Simulation summary

NiIBr [P63mc] by r²SCAN+U+rVV10 shifted to the HSE06 gap -> static refractive index n(0) 2.26, electronic contribution to the dielectric constant 5.11, refractive index at a wavelength of 589 nm 2.40, optical anisotropy Δn in the long-wavelength limit 0.105, 589 nm birefringence 0.131, threshold energy for direct absorption of 1 per micrometer 2.97 eV
KCr$_{2}$O$_{4}$ [P2/m, no. 10] by r²SCAN+U -> colour parameter L* 35, redness (a*) 0.00, b* coordinate in CIELAB colour space -9, metric chroma C*$_{ab}$ 9